Relaxed structures from a DFT study of the reaction Zn(C2H5)2(g) → ZnC2H5* + C2H5* (dissociative adsorption; ZnC2H5 goes to the As atom and C2H5 to the Ga atom) at two top atoms that face each other across a trough (bare Ga and bare As) on clean GaAs(110)

They can include metastable forms and reference structures, such as a clean host or a free molecule. Learned potentials proposed many of the starting structures, and made any amorphous part.

A slab (As30C4Ga30H22Zn), relaxed in r2SCAN+rVV10 with the first 24 atoms held:
87
Lattice="11.9806 0 0 0 11.2954 0 0 0 27.5" pbc="T T F"
H 0 0.529 6.033
H 3.994 0.529 6.033
H 7.987 0.529 6.033
H 1.997 3.73 6
H 5.99 3.73 6
H 9.984 3.73 6
H 0 6.176 6.033
H 3.994 6.176 6.033
H 7.987 6.176 6.033
H 1.997 9.378 6
H 5.99 9.378 6
H 9.984 9.378 6
As 0 1.412 7.282
As 3.994 1.412 7.282
As 7.987 1.412 7.282
Ga 1.997 2.824 7.282
Ga 5.99 2.824 7.282
Ga 9.984 2.824 7.282
As 0 7.06 7.282
As 3.994 7.06 7.282
As 7.987 7.06 7.282
Ga 1.997 8.472 7.282
Ga 5.99 8.472 7.282
Ga 9.984 8.472 7.282
Ga 0.001 5.568 9.24
Ga 3.991 5.565 9.23
Ga 7.989 5.573 9.243
Ga 3.995 11.222 9.244
Ga 7.989 11.224 9.244
Ga 11.978 11.224 9.245
As 1.996 4.153 9.297
As 5.992 4.16 9.292
As 9.982 4.156 9.298
As 1.995 9.815 9.288
As 5.994 9.812 9.292
As 9.983 9.81 9.291
As 3.998 6.985 11.232
As 3.993 1.311 11.269
As 7.981 1.305 11.277
As 11.976 1.31 11.274
Ga 1.991 2.725 11.266
Ga 5.991 2.731 11.255
Ga 9.98 2.731 11.27
As 0.001 6.967 11.261
As 7.995 6.967 11.269
Ga 1.991 8.395 11.255
Ga 6.002 8.393 11.263
Ga 9.99 8.396 11.264
As 1.995 4.152 13.241
As 5.989 4.157 13.243
Ga 3.978 5.567 13.233
As 9.99 4.167 13.267
Ga 0.011 5.586 13.313
Ga 7.984 5.577 13.32
As 1.997 9.835 13.251
As 5.972 9.804 13.277
As 9.995 9.845 13.253
Ga 7.98 11.234 13.353
Ga 0.016 11.284 13.372
Ga 3.99 11.265 13.351
Ga 1.929 7.998 14.795
Ga 5.995 7.952 14.827
Ga 9.949 8.01 14.799
Ga 10.025 2.34 14.851
Ga 6.017 2.37 14.884
Ga 2.061 2.587 15.112
As 3.933 6.775 15.401
As 4.022 1.15 15.489
As 0.064 1.202 15.507
As 8.019 1.155 15.495
As 7.988 6.775 15.492
As 11.934 6.811 15.472
H 0.876 4.234 16.529
H 6.292 4.155 16.466
Zn 3.716 4.233 16.557
C 1.755 3.942 17.108
C 5.544 4.055 17.272
H 1.55 2.979 17.583
H 5.668 3.055 17.7
H 2.099 6.002 17.833
H 5.725 6.132 17.934
C 1.93 4.999 18.23
C 5.867 5.122 18.325
H 6.904 5.051 18.667
H 1.02 5.04 18.835
H 2.755 4.759 18.907
H 5.224 5.018 19.202

A slab (As30C4Ga30H22Zn), relaxed in r2SCAN+rVV10 with the first 24 atoms held:
87
Lattice="11.9806 0 0 0 11.2954 0 0 0 27.5" pbc="T T F"
H 0 0.529 6.033
H 3.994 0.529 6.033
H 7.987 0.529 6.033
H 1.997 3.73 6
H 5.99 3.73 6
H 9.984 3.73 6
H 0 6.176 6.033
H 3.994 6.176 6.033
H 7.987 6.176 6.033
H 1.997 9.378 6
H 5.99 9.378 6
H 9.984 9.378 6
As 0 1.412 7.282
As 3.994 1.412 7.282
As 7.987 1.412 7.282
Ga 1.997 2.824 7.282
Ga 5.99 2.824 7.282
Ga 9.984 2.824 7.282
As 0 7.06 7.282
As 3.994 7.06 7.282
As 7.987 7.06 7.282
Ga 1.997 8.472 7.282
Ga 5.99 8.472 7.282
Ga 9.984 8.472 7.282
Ga 0 5.572 9.241
Ga 3.997 5.57 9.238
Ga 7.983 5.571 9.239
Ga 0 11.222 9.243
Ga 3.991 11.223 9.245
Ga 7.99 11.224 9.245
As 1.997 4.162 9.293
As 5.99 4.156 9.294
As 9.984 4.162 9.293
As 1.996 9.808 9.292
As 5.991 9.813 9.288
As 9.985 9.808 9.293
As 0 1.32 11.266
As 3.991 1.321 11.267
As 7.99 1.321 11.267
Ga 1.996 2.742 11.264
Ga 5.991 2.737 11.267
Ga 9.984 2.743 11.264
As 0 6.956 11.271
As 3.996 6.963 11.262
As 7.985 6.961 11.265
Ga 1.995 8.379 11.256
Ga 5.991 8.388 11.252
Ga 9.984 8.379 11.257
As 1.999 9.824 13.24
As 9.979 9.824 13.242
As 5.991 9.86 13.222
As 5.99 4.138 13.264
As 2.002 4.165 13.272
As 9.979 4.166 13.272
Ga 0.001 5.582 13.335
Ga 4.012 5.574 13.31
Ga 7.97 5.576 13.317
Ga -0.001 11.238 13.326
Ga 3.986 11.265 13.341
Ga 7.994 11.268 13.342
Ga 2.004 2.321 14.836
Ga 9.976 2.323 14.836
Ga 1.97 8.011 14.818
Ga 5.993 8.05 14.785
Ga 10.006 8.009 14.819
Ga 5.987 2.452 15.025
As 4.001 6.842 15.435
As 7.98 6.839 15.447
As -0.001 1.138 15.485
As 3.988 1.125 15.499
As 7.99 1.131 15.501
As -0.001 6.794 15.5
H 6.853 4.009 16.386
H 5.029 3.944 16.466
C 5.965 4.029 17.036
Zn 5.928 5.955 17.522
H 6.17 8.449 17.795
H 6.03 2.013 17.938
C 6.051 3.071 18.222
H 3.729 8.005 18.373
C 5.879 7.648 18.487
H 6.972 3.233 18.783
H 5.219 3.231 18.91
C 4.526 7.97 19.121
H 6.664 7.625 19.251
H 4.533 8.939 19.629
H 4.236 7.219 19.86

A slab (As30C4Ga30H22Zn), relaxed in r2SCAN+rVV10 with the first 24 atoms held:
87
Lattice="11.9806 0 0 0 11.2954 0 0 0 27.5" pbc="T T F"
H 0 0.529 6.033
H 3.994 0.529 6.033
H 7.987 0.529 6.033
H 1.997 3.73 6
H 5.99 3.73 6
H 9.984 3.73 6
H 0 6.176 6.033
H 3.994 6.176 6.033
H 7.987 6.176 6.033
H 1.997 9.378 6
H 5.99 9.378 6
H 9.984 9.378 6
As 0 1.412 7.282
As 3.994 1.412 7.282
As 7.987 1.412 7.282
Ga 1.997 2.824 7.282
Ga 5.99 2.824 7.282
Ga 9.984 2.824 7.282
As 0 7.06 7.282
As 3.994 7.06 7.282
As 7.987 7.06 7.282
Ga 1.997 8.472 7.282
Ga 5.99 8.472 7.282
Ga 9.984 8.472 7.282
Ga 3.996 5.571 9.24
Ga 7.985 5.572 9.241
Ga 11.979 5.572 9.241
Ga 0 11.223 9.244
Ga 3.991 11.221 9.241
Ga 7.989 11.223 9.245
As 1.996 4.162 9.294
As 5.99 4.158 9.292
As 9.983 4.161 9.293
As 1.996 9.808 9.292
As 5.991 9.811 9.29
As 9.985 9.809 9.292
As 0 1.319 11.268
As 3.991 1.316 11.263
As 7.991 1.317 11.271
Ga 1.997 2.74 11.264
Ga 5.992 2.731 11.256
Ga 9.984 2.742 11.264
As 3.996 6.966 11.264
As 7.987 6.963 11.266
As 11.976 6.96 11.268
Ga 1.992 8.379 11.256
Ga 5.994 8.389 11.258
Ga 9.982 8.388 11.262
As 5.999 4.139 13.248
As 1.992 9.82 13.243
As 5.992 9.844 13.242
As 1.999 4.17 13.268
As 9.982 4.17 13.266
Ga -0.001 5.59 13.332
Ga 4.016 5.565 13.304
Ga 7.975 5.582 13.323
As 9.976 9.83 13.252
Ga 11.977 11.242 13.331
Ga 3.983 11.251 13.329
Ga 7.986 11.271 13.354
Ga 1.998 2.33 14.832
Ga 9.983 2.34 14.844
Ga 1.964 8.006 14.821
Ga 6.032 8.019 14.801
Ga 9.994 7.998 14.812
Ga 6 2.439 14.995
As 4.006 6.849 15.424
As 0 1.146 15.491
As 3.988 1.136 15.471
As 7.997 1.152 15.517
As 7.998 6.806 15.478
As 11.975 6.793 15.497
H 5.994 4.352 16.133
H 5.34 2.98 17.141
C 5.739 4.005 17.149
Zn 4.108 5.045 17.588
H 7.778 3.472 17.756
H 1.635 5.159 17.931
H 2.282 7.616 17.885
C 6.943 4.104 18.08
H 7.318 5.127 18.134
C 2.476 5.537 18.527
C 2.282 7.027 18.808
H 6.676 3.792 19.091
H 1.331 7.229 19.31
H 3.076 7.432 19.439
H 2.452 4.974 19.466
